2H-SnS2 (space group P-3m1), I substituting for S, under +1.6% of biaxial strain in the (0001) plane, 1 in 18; DFT (LDA) (remark: doubtful: it includes the strain energy of another functional's geometry); substitution energy 0.25 eV
hexagonal BN (space group P-6m2, No. 187), oxygen replacing nitrogen (ON) (site 1 of 2), 1 out of 24; optB88-vdW (remark: doubtful: it includes the strain energy of another functional's geometry); substitution energy 1.32 eV
rhombohedral GeSi3 (space group R3m, No. 160), carbon replacing germanium (CGe) (site 2 of 4), 1 out of 12; DFT (PBEsol) (remark: doubtful); substitution energy 1.20 eV
SnSi3Ge4 (space group Amm2), C substituting for Ge (next to 2 Si and 2 Sn), 1 in 16; DFT (PBE) (remark: doubtful); substitution energy 0.97 eV